{"compound": "Ga₂NaKO₄", "space_group": "No. 1", "method": "HSE06@PBE", "theoretical band gap [eV]": 4.7}
{"compound": "PbSiGe2", "space_group": "Pmm2", "method": "rev-vdW-DF2", "remark": "doubtful", "density of states within about 0.2 eV of the Fermi level [states/eV per atom]": 0.105}